Computed values

r2SCAN predicts that neutral Ir on the Al site (8-fold site) in Ru-Ir-Ni-Al compound Ru₂IrNiAl₄ (R3̄m) (32-atom cell) has a N(E) within ~0.4 eV of EF of 0.319 states/eV per atom.

LDA gives a neutral Zn-on-Al antisite in Y2ZnAl (Fm-3m) (32-atom cell) a N(E) within ~0.4 eV of EF of 0.718 states/eV per atom.